DFT results

With GGA-PBEsol, we obtain for Cu4Ac4O4Se3S [I4mm] a hole mass (harmonic mean over directions) of 0.533 m_e and an energy of mixing from AcCuOS and AcCuOSe in the P4/nmm structure of -1.076 meV/atom.